First-principles data

Crystal; Symmetry; Theory; Result; measured
Na₂La₂AlV₂O₁₀; I4/mmm, #139; r²SCAN; "density ρ 5.25 g/cm3; signed distance to the hull of all other phases (positive above) 36 meV/atom; cohesive energy E_c 6.05 eV/atom; density of states at the Fermi energy 0.06 per eV per atom"; -
Mg3Zn3PdO8; R-3m; r²SCAN; "density ρ 5.48 g/cm3; signed distance to the hull of all other phases (positive above) 47 meV/atom; cohesive energy E_c 4.34 eV/atom"; -
Ba₈As₂S₅; I4/mmm, #139; r²SCAN+rVV10; "density ρ 4.27 g/cm3; signed distance to the hull of all other phases (positive above) 127 meV/atom; cohesive energy E_c 4.58 eV/atom; density of states at the Fermi energy 0.22 per eV per atom"; -
K3Cu(CN)4; R3c; r²SCAN+rVV10; "density ρ 2.15 g/cm3; signed distance to the hull of all other phases (positive above) 63 meV/atom; cohesive energy E_c 5.08 eV/atom"; density = 2.03 g/cm³